tetragonal La2SeS (space group P4/mmm), Te substitutional on S (Te_S), 1 out of 8 by r2SCAN meta-GGA → energy of substitution 1.33 eV
tetragonal Ba2CdSe2F2 (space group P-4m2), O substitutional on F (O_F) (site 1 of 2), 1 out of 8 by DFT-LDA (remark: doubtful: it includes the strain energy of another functional's geometry) → energy of substitution 3.21 eV
orthorhombic Pd2B (space group Pnnm), Au substitutional on Pd (Au_Pd), 1 out of 16 by DFT (PBEsol) → energy of substitution 0.99 eV
ReI3 (space group P21/m), Cl substituting for I (site 3 of 6), 1 in 18 by rVV10 → energy of substitution -0.64 eV
chalcopyrite silver thioaluminate, Sn substitutional on Ag (Sn_Ag), 1 out of 8 by BEEF-vdW → energy of substitution 1.90 eV
monoclinic Cu2CdGeSe3Te (space group Cm), S substitutional on Te (S_Te), 1 out of 4 by DFT-LDA (remark: doubtful: it includes the strain energy of another functional's geometry) → energy of substitution -0.78 eV
orthorhombic barium metatitanate (space group C222_1), Sb substitutional on Ti (Sb_Ti) (site 2 of 2), 1 out of 6 by DFT (PBEsol) → energy of substitution 6.02 eV
Ti2TaW2N5 (space group P3m1), C substituting for N (next to 3 Ta and 3 Ti), 1 in 20 by SG4 (remark: doubtful: it includes the strain energy of another functional's geometry) → energy of substitution 1.99 eV
α-PbO2-type titanium(IV) oxide, Ir substitutional on Ti (Ir_Ti), 1 out of 8 by r2SCAN meta-GGA (remark: doubtful: it includes the strain energy of another functional's geometry) → energy of substitution 8.14 eV
cubic NbRhNi4 (space group F-43m), Fe substitutional on Rh (Fe_Rh), 1 out of 4 by BEEF-vdW (remark: doubtful) → energy of substitution 0.61 eV
trigonal Mg3Cd2HgS6 (space group P3m1), Ga substitutional on Hg (Ga_Hg), 1 out of 4 by PET-OMat-S (machine-learned potential) → energy of substitution -0.83 eV
Sc4Sb3Se (space group Pmm2), Te substituting for Se, 1 in 4 by DFT-LDA (remark: doubtful: it includes the strain energy of another functional's geometry) → energy of substitution 0.64 eV
BaSb2P (space group C2/m), K substituting for Ba, 1 in 8 by HSE06 hybrid DFT (remark: doubtful: it includes the strain energy of another functional's geometry) → energy of substitution 2.04 eV
D024 TiPt3 (space group P6_3/mmc), Au substitutional on Pt (Au_Pt) (site 1 of 2), 1 out of 24 by r2SCAN meta-GGA → energy of substitution 0.98 eV
Fe3Al (space group Fm-3m), Ga substituting for Al, 1 in 8 by PET-OMat-S (machine-learned potential) → energy of substitution 0.39 eV
Mo2GaC MAX phase (space group P6_3/mmc), Cl substitutional on C (Cl_C), 1 out of 8 by PET-MAD-S 1.6 (machine-learned potential) → energy of substitution 2.30 eV
tetragonal Mg2Pt9Sb (space group P4/mmm), Cd substitutional on Mg (Cd_Mg), 1 out of 8 by r2SCAN meta-GGA → energy of substitution 1.60 eV
Mn3Fe3Ni (space group R3m), Ru substituting for Fe (next to 6 Fe, 5 Mn and 3 Ni), 1 in 12 by r2SCAN meta-GGA (remark: doubtful: the cells may be in different spin or electronic states, so their differences needn't come from the stated change) → energy of substitution -0.01 eV
orthorhombic In8PAs7 (space group Pmm2), Se substitutional on As (Se_As) (site 5 of 5), 1 out of 14 by r2SCAN+rVV10 → energy of substitution 0.12 eV
tetragonal In6GaBi (space group P4/mmm), Si substitutional on In (Si_In) (next to 4 Ga and 8 In), 1 out of 24 by HSE06 hybrid DFT (remark: doubtful: this method may have relaxed the cell to another structure than the given one) → energy of substitution 0.98 eV
orthorhombic Ca2TiNi3As4 (space group C222), Sb substitutional on As (Sb_As) (site 2 of 3), 1 out of 12 by BEEF-vdW (remark: doubtful: it includes the strain energy of another functional's geometry) → energy of substitution 0.71 eV
orthorhombic Ag2HgSnSe4 (space group Pmn2_1), In substitutional on Ag (In_Ag), 1 out of 8 by MACE-MPA-0 (machine-learned potential) → energy of substitution -0.44 eV
hexagonal W2MoSe2Te4 (space group P-6m2), Nb substitutional on Mo (Nb_Mo), 1 out of 4 by MACE-MPA-0 (machine-learned potential) (remark: doubtful: it includes the strain energy of another functional's geometry) → energy of substitution -0.68 eV
monoclinic Ge9Si5 (space group Cm), Sn substitutional on Si (Sn_Si) (site 2 of 5), 1 out of 15 by optB88-vdW (remark: doubtful: it includes the strain energy of another functional's geometry) → energy of substitution 0.21 eV